Within r²SCAN+rVV10, AcCa2TlTe4 [P2/m] is found to have an energy above the ground-state hull of 50 meV atom⁻¹, a cohesive energy (E_coh) of 4.17 eV/atom, a theoretical density of 6.00 g cm⁻³ and an energy of formation including the spin-orbit interaction of -1.566 eV/atom.